According to DFT-r2SCAN, Zr₆CO (space group P312) has an average DOS within approximately ±0.4 eV of the Fermi level of 0.659 states/eV per atom and an energy relative to the composition-weighted average of Zr₃O and Zr₃C in their P6322 forms of -30.26 meV per atom.